First-principles data

Calculations on the gas-phase ligand exchange NiCl2 + SiH2Cl2 → NiHCl + SiHCl3 with ωB97X-D3(BJ) (ωB97X-V for some structures) yield a transition-state entropy at 298 K and 1 bar (relative to the separated reactants, triplet path, step 1 of 2) of -154.6 J/(mol K) and a zero-point contribution to the transition-state enthalpy (relative to the separated reactants, triplet path, step 1 of 2) of 4.1 kJ/mol. Calculations on the exchange reaction SnCl2(g) + SiF4(g) → SnClF(g) + SiClF3(g) with ωB97X-D3(BJ) yield a transition-state entropy at 298 K and 1 bar (relative to the separated reactants, singlet path, step 1 of 2) of -160.7 J/(mol K) and a zero-point contribution to the transition-state enthalpy (relative to the separated reactants, singlet path, step 1 of 2) of 1.7 kJ/mol. Calculations on the gas-phase ligand exchange Nb((CH3)3CN)(N(CH3)2)3 + SiH2I2 → Nb((CH3)3CN)(N(CH3)2)2I + SiH2IN(CH3)2 with ωB97X-D3(BJ) yield a transition-state entropy at 298 K and 1 bar (relative to the separated reactants, singlet path, step 2 of 2) of -219.5 J/(mol K) and a zero-point contribution to the transition-state enthalpy (relative to the separated reactants, singlet path, step 2 of 2) of 10.0 kJ/mol.